Simulation summary

| crystal | space group | theory | result |
|---|---|---|---|
| Rb2NbBr2Cl4 | I4/mmm | r2SCAN+rVV10 | in-plane (ab) hole effective mass 2.2 m0; c-axis hole mass mh,c 1.4 m0 |
| Sr6Mg7 | R-3m | DFT (r2SCAN) | closest Mg–Mg contact distance 3.25 Å; first-neighbor distance r(Sr–Mg) 3.65 Å; closest Sr–Sr contact distance 3.70 Å |
| Y2Ga3 | Cmcm | DFT (r2SCAN) | PDOS(EF) of yttrium 4d orbitals per eV per atom of Y 0.72; PDOS(EF) of gallium 4s orbitals per eV per atom of Ga 0.012; PDOS(EF) of gallium 4p orbitals per eV per atom of Ga 0.18 |
| rhombohedral In3CdK3Br8 | No. 166 | r2SCAN+rVV10 | calculated minimum vertical gap between the valence and conduction bands 3.07 eV |